Calculated properties

Q: What does r2SCAN+rVV10 give for the reaction Hf(NEtMe)4 → C12H31HfN4* + H* (by C-H scission; Hf(NEtMe)4 = tetrakis(ethylmethylamido)hafnium) at a full inhibitor layer of acetylacetone (enol) (bound by Hacac → C5H7O2* + ½ H2; 2.7 per nm²) on clean tungsten (110) surface (1.48 nm² cell)?
A: The net Bader charge of the reacting W atom at the TS is 0.16 e, the net Bader charge of the reacting C atom at the TS is 0.48 e and the net Bader charge of the reacting H atom at the TS is -0.30 e.